Calculated properties

PtS in P42/mmc, Sc substituting for Pt, 1 in 16 by GFN1-xTB (tight binding) (remark: doubtful: it relaxed to a cell whose proportions differ from the given one's by over 8%) -> theoretical occupied-unoccupied gap 0.000 eV
tetragonal W8Cr in I4/mmm, tetragonal, neutral point defect Cr_W (14-fold site), 27-atom simulation cell, W-rich chemical potentials by r2SCAN -> formation energy 0.1 eV
tetragonal NdRhSi3 in I4mm, tetragonal by LDA (VWN) -> density of electronic states g(E) within roughly 0.2 eV on either side of the Fermi level 2.389 states/eV per atom, spin polarisation of the electronic states near the Fermi level 87.51 %, highest spin moment of any atom 3.190 μ_B
tetragonal CoPtNi2Al4(110) slab in P4mm, tetragonal, 8.1 Å thick film by HSE06 (remark: doubtful) -> work function Φ 4.9 eV
T2-Ta5B2Si in I4/mcm, neutral B interstitial, 32-atom cell, from the pure elements by PET-MAD-S 1.6 (machine-learned potential) -> formation energy 1.6 eV
monoclinic Pt4S3Se3Te2 in Cm, monoclinic, 2D slab, 2 ML by rVV10 -> density of electronic states g(E) within roughly 0.2 eV on either side of the Fermi level 0.259 states/eV per atom
monoclinic dibarium titanate, point defect H_O (site 1 of 4), substitution level 1/16 by HSE06 -> a-axis lattice constant 6.180 Å, lattice parameter b 7.690 Å, c lattice constant 11.82 Å, mean distance between the dopant and the closest atom 1.917 Å, volume change per atom 0.420 %
alpha-V2O5 in Pmmn, (100) surface, 3.5 Å film by HSEsol -> ionization potential (IP) 8.9 eV
rhombohedral Sc3Fe8Ga in R3m, rhombohedral by OFR2 (remark: doubtful: it includes the strain energy of another functional's geometry) -> formation enthalpy -0.2 eV per atom
YSc2Al in P4mm, (110) surface, 7.0 Å film by PBEsol -> surface energy γ 1.2 J/m²
monoclinic silicon(IV) sulfide in P21/c, monoclinic, point defect In_Si, 25% In substitution by rVV10 -> cell spin magnetic moment 1 μ_B, highest spin moment of any atom 0.195 μ_B
Mg2CuAl, (0001) thin film, about 13 Å thick, orientation given in the ordered crystal's axes, with cadmium in place of the outermost magnesium by HISS -> work function Φ 3.5 eV
orthorhombic Tl2PdCl3Br in Amm2, orthorhombic by HSE06 (remark: doubtful) -> theoretical largest spacing between adjacent energy levels near the Fermi level 2.255 eV
tetragonal ScCoC2(100) slab in P4/nmm, tetragonal, 8.3 Å thick film by r2SCAN -> theoretical energy band gap 0.0 eV
monoclinic Y2Sc3In3N8 in C2/m, monoclinic, point defect Ge_N (site 3 of 5), substitution level 1/16 by HSE06 -> theoretical largest spacing between adjacent energy levels near the Fermi level 0.494 eV, theoretical occupied-unoccupied gap 0.494 eV, cell spin magnetic moment 1 μ_B, highest spin moment of any atom 0.339 μ_B
monoclinic BaAs2P(001) slab in C2/m, monoclinic, 9.0 Å thick film by PBEsol -> ionization potential (IP) 2.3 eV
orthorhombic YAu2Ga2 in Cmme, orthorhombic, point defect Cd_Ga (4-fold site), substitution level 1/12 by r²SCAN+D3(BJ)+SOC (remark: doubtful: it includes the strain energy of another functional's geometry) -> substitution energy 0.6 eV
trigonal TaTiMoAl8Ni in P3m1, trigonal by TM (remark: doubtful: it includes the strain energy of another functional's geometry) -> formation enthalpy -0.3 eV per atom
tetragonal CsLiCdTe2(100) slab in I-4m2, tetragonal, 11.5 Å thick film by HSE06 -> surface energy γ 0.4 J/m²
MgCdZnS3 in Imm2 by PBEsol -> volume per atom 22 Å^3/atom
α-dimagnesium tricarbide(001) slab, 3.7 Å thick film by HSE06 -> theoretical lowest direct band-gap energy E_dir 2.252 eV
AuCoF6, neutral Au vacancy in a sheet, 32-atom cell, from the pure elements by r²SCAN+rVV10 (remark: doubtful: it includes the strain energy of another functional's geometry) -> formation energy 3.7 eV
Y3Au2Zn, (110) thin film, ca. 13 Å thick, outermost gold exchanged for lithium by PBEsol -> density of electronic states g(E) within roughly 0.2 eV on either side of the Fermi level 0.976 states/eV per atom
quadruple perovskite YMn3Al4O12, point defect Pb_Mn, substitution level 1/6 by PBEsol+SOC (remark: not the ground state) -> highest spin moment of any atom 3.666 μ_B, largest single-atom μ_orb (magnitude) 0.023 μ_B